Formula; Space group; Functional; Remark; Theoretical band gap [eV]
Cs3SiF7; P4/mbm; HSE06; -; 7.89
CuS3SrY; Cmcm; r2SCAN; -; 1.56
Ga4NdNi; Cmcm; r2SCAN; 4f levels left out; 0.00
Cs2O12ThW3; R-3m; HSE06; -; 3.50
Co5MgNiO12; P1; HSE06; -; 2.41
AsMg2; I4/mmm; HSE06; -; 0.00
NbPd2Pt4; C2/m; r2SCAN; -; 0.00
Ag2Cl6MnSr; R-3; r2SCAN+U+rVV10; -; 3.51
Fe4Ge4ScZr2; Immm; r2SCAN; -; 0.00
Bi2O5Sr2; P21/c; HSE06; -; 3.10
Na2SmAcTe4; P2/m; HSE06; 4f levels left out; 2.01
Al2CaMg2N4; Cm; GW (G0W0@r2SCAN); -; 3.93
Y4BBr6; C2/c; HSE06; -; 0.00
K2LiFeH6; P-3m1; HSE06; -; 3.50
Ba3P; Cmcm; r2SCAN+rVV10; -; 0.00
C16H11NO2; P-1; HSE06; -; 3.11